First-principles data

| Compound | Space group | System | Functional | Remark | Result |
|---|---|---|---|---|---|
| pristine ruthenium (0001) substrate | - | surface Ru atom (bonded to 9 Ru, and to C of the adsorbate; level with the adsorbate-free surface's top heavy atom; one of 3 alike) beside reacted SiMe3(OEt) (split into C4H11OSi (on Ru) and CH3 (on Ru)), adsorbed at an areal density of 0.99/nm² | r²SCAN+rVV10 | other products may be lower | minimum Ru–Ru bond length 2.60 Å; maximum bond distance r_max(Ru–Ru) 2.73 Å; Ru(surface)-C(adsorbate) bond distance 2.28 Å |
| gas-phase reaction vtms → SiH(CH3)3 + C2H2 | - | vtms: vinyltrimethylsilane, SiC5H12 | PBE0-D3(BJ) | the same calculation in ωB97M-V missed its lab check on main-group barriers | ΔH‡ at 298 K for one step 366.3 kJ/mol; S(TS) − S(reactants) at 298 K and 1 bar, single step 6 J/(mol K) |
| H_i in a-In-Ga-O (In:Ga = 1:1) | - | q = -1, d(H–Ga) = 1.55 Å, d(H–In) = 2.02 Å, d_min(H···O) = 2.23 Å | DFT-r2SCAN | a learned potential made the glass; this method's wavenumbers just missed their lab check | top harmonic frequency among the H vibrations 2070 cm^-1; Bader charge of the hydrogen atom -0.42 e |
| a single Cu adatom on W(110) with Sb in a quarter of its top layer | - | - | transition-state theory on RPBE with r²SCAN+rVV10's prefactor | not checked against measurements; the added element's arrangement is assumed; the prefactor is assumed, and may be tenfold off | per-path rate constant for adatom exchange with a surface atom at 25 °C 1.8 s⁻¹; per-path rate constant for adatom exchange with a surface atom at 100 °C 520 s⁻¹; per-path rate constant for adatom exchange with a surface atom at 250 °C 340000 s⁻¹; per-path rate constant for adatom exchange with a surface atom at 400 °C 1.2e+07 s⁻¹ |
| LaF3 (bulk) | P-3c1 | etch reaction LaF3(s) + 2 Hhfac(g) → LaF(hfac)2(g) + 2 HF(g) | ωB97M-V//r²SCAN+rVV10 | only r2SCAN+rVV10 has a lab check's verdict | overall reaction energy per removed atom 3.65 eV |
| Mo((CH3)3CN)2(N(CH3)2)2 adsorbed on Mo(321) precovered with 5.4 Al per nm² | - | surface cell area 1.67 nm² | rev-vdW-DF2 | - | total net Bader charge summed over the adsorbate atoms -2.00 e; work-function difference between the surface with and without the adsorbate -1.04 eV; largest harmonic frequency of the adsorbed species 3115 cm^-1 |
| ScAl3 | #221 | Vac_Sc center | RPBE + dilute-defect thermodynamics with r²SCAN vibrations | the same calculation in r2SCAN missed its lab check on diffusion in compounds | log₁₀ of the thermal-equilibrium defect concentration per lattice site at 400 °C at exact stoichiometry -8.4; base-10 logarithm of the equilibrium number of defects per lattice site at 400 °C in off-stoichiometric material with 0.2 at.% excess aluminum -2.7; base-10 logarithm of the equilibrium number of defects per lattice site at 400 °C in off-stoichiometric material with 0.2 at.% excess scandium -13.9 |
| (101)-oriented α-cristobalite SiO2 with a single-silanol surface concentration of 4.9 × 10¹⁴ cm⁻² | - | O atom (in C2H6InO3; bonded to 2 O) of the adsorbed product of the step O-InMe2* + O3 → O-InMe(CH2-OOOH)* (earlier: InMe3 binds at O-H and loses Me as CH4), adsorbed at an areal density of 0.61/nm² | HSE06 ΔSCF on r²SCAN+rVV10 geometries | its lab check passed, but had no case like this; the product may have lower forms; less sure, as electrons probably drifted into a level that the hole pulls down | O 1s binding energy (referenced to the vacuum level of the adsorbate-free surface, calibrated to one measured line) 540.43 eV; O 1s CLS relative to the substrate component 2.48 eV |
| solution-phase Ge–H scission by HF (germanium model cluster Ge(GeH3)2F–H, water as solvent) | - | associative attack at 1 molar etchant, with 3 more water molecules included explicitly | ωB97M-V/C-PCM//B3LYP-D4 | this method missed its lab check; in ωB97M-V/SMD it lies below a neighboring minimum, so is no barrier from that side | ΔG(separated reactants → TS1) for Ge-F formation with 2 H transfers at 25 °C 53.1 kJ/mol |
| the gas-phase dissociative ionization e⁻ + SnH2Et → SnHEt + H⁺ + 2 e⁻ | - | - | PBE0-D3(BJ)//ωB97X-D3(BJ) | not checked against measurements | thermochemical onset at 0 K 15.65 eV |
| amorphous Ta3N5 | - | reaction Ta-N + HF → Ta-F + H-N of one molecule with one Ta-N bond, at one 1.91 Å bond picked for a low product, with the attacked Ta bonded to 4 N, and the leaving N to 3 Ta at angles of 109° and 133° to the bond | r²SCAN on r²SCAN+rVV10 geometries | the same calculation in r2SCAN+rVV10 missed its lab check on reaction energies; a learned potential made the glass; other bonds change too; the search is unsure in glasses with a metal; the molecule splits at another bond first; the attacked bond doesn't fully break | reaction energy relative to the gas-phase molecule and the pristine glass (negative = exothermic) -1.75 eV |
| fluorinated (001)-oriented m-HfO2 slab with 7.6 bridge-bonded F atoms per nm² | - | surface Hf atom (bonded to 4 O and 2 F; 1.1 Å below the surface's top heavy atom; one of 4 alike) | HSE06 ΔSCF on r²SCAN+rVV10 geometries | its lab check passed, but had no case like this; one of several forms of this termination; the surface is metastable, as it has a lower form; its calibration, in a metal, may not carry over; less sure for a transition metal in a compound | Hf 4f7/2 XPS binding energy on the vacuum scale with single-line experimental calibration 22.77 eV |
| zinc-blende BP | F-43m | Y on B's site, neutral, Y relaxed off the site | HSE06 (partly with r²SCAN force constants) + T-matrix and Boltzmann transport | the same calculation in r2SCAN missed its lab check; may not be converged in the phonon mesh; from a small supercell, whose images affect the defect strongly | κph (T = 300 K, n_def = 1 × 10¹⁷ cm⁻³) 529 W m⁻¹ K⁻¹; lattice thermal conductivity (LTC) with 1 × 10^18 defects/cm^3 at room temperature 488 W m⁻¹ K⁻¹; kL (300 K, defect conc. 1e19 cm⁻³) 324 W m⁻¹ K⁻¹; lattice thermal conductivity at room temperature for a defect concentration of 1 × 10²⁰ cm⁻³ 117 W m⁻¹ K⁻¹ |
| added indium atom in sp²-hybridized amorphous BN | - | total charge +3, EF halfway between the band edges, sample mean over cells with the metal at each cell's lowest-energy site | DD-PBE0 on r²SCAN geometries | not checked against measurements; the glass is a bond-switching model; the glass settled further in some cells; charge or spin leaves the guest in some cells; an electronic state is unsure; this method may prefer other sites | insertion energy relative to an isolated In atom 2.04 eV |
| the gas-phase reaction PH2(NH2) → PH + NH3 | - | - | r²SCAN-D4//PBE0-D3(BJ) | not checked against measurements | ΔH(298 K) of reaction 185.1 kJ/mol |
| the reaction RuCl4* → RuCl3* + Cl* on Ru/Si-terminated CsCl-type RuSi(110) | - | - | harmonic transition-state theory on optB88-vdW//rev-vdW-DF2 | the same calculation in rev-vdW-DF2 missed its lab check on barriers; further bonds break past the saddle | log10 of the forward rate coefficient in s⁻¹ at 200 °C 9.2; log10 of the forward rate coefficient in s⁻¹ at 300 °C 9.9; log10 of the forward rate coefficient in s⁻¹ at 400 °C 10.4; log10(k_rev/s⁻¹) at 300 °C, per site at unit coverages 9.5; log10 of the reaction probability per incident gas molecule at 300 °C 0.0 |
| rhombohedral InGaZnO4 (R3m) with Sb substituting for 11.1% of the Zn (1.4×10²¹ dopants per cm³) | - | crystalline, Ga and Zn in distinct layers, ordered neutral dopants, lattice constants fixed at pristine r2SCAN values, SOC neglected | TASK on r²SCAN geometries | not checked against measurements | Fermi velocity relative to that of the undoped band, corrected for supercell zone folding 0.91; unfolded spectral weight at the Fermi level 83 %; Sb-derived fraction of the band at the Fermi level EF 3.7 %; projected weight of the undoped band on the atom to be replaced, at the Fermi surface 0.8 % |
| Al2O3 on As-terminated In0.5Ga0.5As(001) | - | Al atom (bonded to 4 O at 1.77 to 1.78 Å; 4.5 Å into the amorphous Al2O3 from the interface) in a stack | PBEsol ΔSCF on HSE06 geometries | atoms' shifts narrowly missed their lab check; one small model of the interface; the alloy is an ordered stand-in; the frozen core made Al's shifts 12% off in test molecules | Al 2p chemical shift from the average binding energy in the bulk-like region of the amorphous Al2O3 0.17 eV; initial-state Al 2p CLS (vs. a-Al2O3 interior average) 0.19 eV; electronic relaxation contribution to the Al 2p BE shift from the average over interior aluminum atoms of the amorphous Al2O3 -0.02 eV |
| polar orthorhombic (Pca21) HfO2 with Ti on 9.38% of the cation sites | - | stress-free, one quasi-random Hf29Ti3O64 cell, single domain, axis 1 the long one and 3 along the polarization as counted from fluorite | r²SCAN+rVV10 | - | piezoelectric tensor component e33 at fixed internal coordinates 0.64 C/m²; internal-strain term of e33 -2.70 C/m²; frozen-ion elastic constant C33 456 GPa |
| diamond (C) | - | Ge_C–H_i pair, most stable geometry for each charge state | DD-r²SCAN | - | Ω_rel for q = +1 with EF at the valence-band maximum 14.9 Å3; relaxation volume of the defect with charge +1, electron chemical potential at the CBM 15.8 Å3; minimum dE_f/dε over defect orientations for biaxial tensile strain in the (001) plane, q = +1, EF at the VBM -783 meV/%; (dE_f/dε_∥)_max over orientations, (001) biaxial strain, tension positive, q = +1, EF = E_VBM -779 meV/%; strain derivative of the defect formation energy for uniaxial stress along [110] (tensile strain positive), charge state +1, EF at the VBM, minimum over defect orientations -459 meV/%; strain coefficient of the formation energy (tension positive) for uniaxial loading along [110] with free lateral relaxation, most positive over orientations, charge +1, Fermi level at EV -312 meV/% |
| wurtzite Al0.67Sc0.33N with Ga on 16.7% of the cation sites | - | (0001) film at +1% biaxial strain, one quasi-random Al24Sc16Ga8N48 cell | DFT (LDA) | not checked against measurements | static dielectric constant perpendicular to c at fixed strain 10.24; εzz (static, z ∥ c) at constant strain 14.80 |
| clean CoSi2(111) with the surface stacking sequence Si/Co/Si | - | N atom (bonded to 2 C and Ti, and to Si of the surface; one of 3 alike) of intact adsorbed Ti(NMe2)4, adsorbed at an areal density of 0.91/nm² | r²SCAN+rVV10 | - | d_min(N–C) 1.47 Å; longest N–C bond length 1.48 Å; r(N-Ti) 2.21 Å; interatomic distance of the N-Si bond (adsorbate to substrate) 1.85 Å; height relative to the topmost heavy atom of the surface before adsorption 1.9 Å |
| intermediate species in the vapor-phase oxidative addition W(CO)5 + CH4 → WH(CH3)(CO)5 | - | S = 0, old bonds retained and new bonds formed, not on the reaction path | ωB97X-D3(BJ) | - | entropy change from the isolated reactants at 298 K and 1 bar -111.4 J/(mol K); Hirshfeld charge of the first reactant fragment -0.11 e |
| gaseous HfCl(OH) | - | name: chloro(hydroxo)hafnium | r²SCAN-D4//ωB97X-D3(BJ) | not checked against measurements | negative-ion vertical detachment energy 0.89 eV |